DFT results

the aqueous equilibrium C4H5O5⁻ ⇌ C4H4O5²⁻ + H⁺ (ligand, in any protonation state: L-malate) was studied in ωB97M-V/C-PCM//B3LYP-D4 with no outer waters and a literature proton hydration energy (remark: the same calculation in ωB97M-V/SMD missed its lab check), where its pKa at 25 °C equals 9.7.
H⁺ release from [Ce(H3SiO4)(H2O)7]³⁺ to form [Ce(H3SiO4)(OH)(H2O)6]²⁺ in aqueous solution (ligand, in any protonation state: silicate) was studied in ωB97M-V/SMD//B3LYP-D4 with no outer waters and a literature proton hydration energy (remark: this method missed its lab check; the method's mean absolute error on like measurements is 4.1 log units), where its pKa at 25 °C equals -3.9 and its standard Gibbs energy of reaction at 25 °C equals -22.4 kJ/mol.